Compound  Space group  Case  Functional  Remark  Result
InGaZnO4  P2/m  vacancy of Ga next to interstitial H, Ga and Zn ordered in rows, charge -2, Cs symmetry, local vibrational mode: the 2nd highest of 3, a bend or wag of H across its bond to O  DFT-r2SCAN  -  isotope shift of the harmonic wavenumber (¹⁸O in place of ¹⁶O at an O 0.98 Å from the defect's H) -2.1 cm-1
fluorinated monoclinic HfO2(-111) with a surface F density of 18.3 × 10¹⁴ cm⁻²  -  F atom (bonded to 2 Hf of the surface) of reacted F2 (split into 2 × F (on Hf)), areal coverage of 0.76 per square nanometer  r2SCAN ΔSCF on r2SCAN+rVV10 geometries  not checked against measurements; the surface is metastable, as it has a lower form; other products may be lower  core-level F 1s binding-energy shift (relative to F bonded to F in gaseous F2) -4.06 eV; initial-state part of the F 1s shift (relative to F bonded to F in gaseous F2) -1.11 eV; final-state (screening) part of the F 1s shift (relative to F bonded to F in gaseous F2) -2.95 eV
Ru(PF3)* → Ru* + PF3* on Ru(0001) with 5.9 preadsorbed P atoms per nm²  -  lateral cell area: 1.02 nm²  harmonic transition-state theory on rev-vdW-DF2  this method missed its lab check on clean surfaces' barriers; the surface itself rearranges; the barrier may be too low, as DFT didn't follow the whole path  log10 of the forward rate constant in s⁻¹ (200 °C) -1.2; log10 of the forward rate constant in s⁻¹ (300 °C) 1.4; log10 of the forward rate constant in s⁻¹ (400 °C) 3.3
rocksalt niobium(IV) carbide  -  J ⟂ [110] within the (001) surface plane, single crystal, Fuchs-Sondheimer-type diffuse surfaces with p = 0  r2SCAN + a Boltzmann size-effect model  not checked against measurements; its bulk resistivity comes from a calculation that missed its lab check  thin-film resistivity at 295 K (5 nm thick) 28.7 μΩ cm; thin-film resistivity at 295 K (10 nm thick) 26.6 μΩ cm; thin-film resistivity at 295 K (20 nm thick) 25.6 μΩ cm
amorphous In-Ga-Zn oxide (In:Ga:Zn = 1:1:4)  -  O atom (bonded to 1 In, 1 Ga and 1 Zn at 1.83 to 2.11 Å), defect-free, quenched sample 3  DFT-r2SCAN  such values missed their lab check; a learned potential made the glass  quadrupole coupling C_Q of ¹⁷O 4.70 MHz; field-gradient asymmetry η 0.34
the gas-phase dissociative ionization e⁻ + AlMe2(nBu) → AlMe(nBu)⁺ + CH3 + 2 e⁻  -  -  ωB97M-V//ωB97X-D3(BJ)  not checked against measurements  thermochemical threshold energy at 0 K 9.14 eV
low-density amorphous SiO2  -  one NH3 molecule, lowest-energy interstitial site of one cell, centre 2.32 Å from the nearest pristine host atom, shortest contact with the host H···O 1.94 Å, static configuration  r2SCAN+rVV10  the glass is a bond-switching model  harmonic wavenumber of the guest with the glass held still (highest mode) 3540 cm-1; harmonic wavenumber of the guest with the glass held still (2nd highest mode) 3490 cm-1; harmonic wavenumber of the guest with the glass held still (3rd highest mode) 3380 cm-1; harmonic wavenumber of the guest with the glass held still (4th highest mode) 1650 cm-1; harmonic wavenumber of the guest with the glass held still (5th highest mode) 1620 cm-1; harmonic wavenumber of the guest with the glass held still (6th highest mode) 1300 cm-1
the reaction Ni(Cp)* + H* → Ni* + CpH* on Ni(111)  -  -  RPBE//rev-vdW-DF2  this method puts whole depositions too far uphill  reaction energy (each species adsorbed separately) 1.31 eV
a single Mo adatom on Mo(110) with Cr in a quarter of its top layer  -  -  DFT-PBEsol  the added element's arrangement is assumed  distance to the nearest Cr atom (at its lowest site) 2.19 Å; height above the clean surface's outermost atom (at its lowest site) 1.65 Å; Bader charge (at its lowest site) -0.13 e; magnitude of its Hirshfeld spin moment (at its lowest site) 0.00 μB
In-Ga-Zn oxide (amorphous, 10:1:1 metal atomic ratio)  -  O atom (bonded to 3 In and 1 Zn; 3.08 Å from the defect) at an O vacancy (charge 0; the missing O was bonded to 3 In; nearest metals In at 1.3 Å, In at 1.9 Å, In at 2.5 Å, In at 3.6 Å and In at 3.6 Å)  DFT-r2SCAN  such values missed their lab check; a learned potential made the glass; includes a lasting rearrangement of the glass  quadrupole coupling C_Q of ¹⁷O 2.34 MHz; field-gradient asymmetry η 0.47
beta-trisilicon tetranitride  #176  titanium-vacancy pair (Ti_Si–V_N), charge -2, spin 1/2, on the N site with 3 Si at a mean 1.74 Å, about Cs symmetry, nucleus: Ti with 3 N at 2.00 to 2.02 Å, part of the defect and with the most spin  r2SCAN on HSE06 geometries  not checked against measurements  quadrupole coupling eQVzz/h of ⁴⁷Ti 46.7 MHz
Br-covered Si(100) at 3.4 Br atoms/nm², starting from the clean p(2×2) buckled-dimer surface  -  removal of one surface atom as SiBr2(g), A = 1.18 nm² per surface cell  RPBE//r2SCAN+rVV10  not checked against measurements; an upper bound  removal energy (at the easiest site found, with any ligands taken from the surface) 4.13 eV